{"compound": "V_O–NH complex near the m-HfO2(001)/a-SiO2 interface", "system": "at a depth of 0.7 Å in monoclinic HfO2 from interface 1", "method": "HSE06", "remark": "one site in one model; the passivant doesn't stay bonded at the defect; the defect moves or rebonds away from this site; includes a wider rearrangement of the stack; this method missed its lab check", "thermodynamic transition level ε(+5/+4) referenced to the valence band maximum of monoclinic HfO2 [eV]": 0.73}